Simulation summary

- Sn-substituted perovskite CaTiO3 (6 Sn on Ti sites per 8 formula units), one quasi-random cell, stress-free: r2SCAN+rVV10 (remark: not checked against measurements) energy with respect to 0.25 CaTiO3 + 0.75 CaSnO3 in their perovskite phases 31.0 meV per formula unit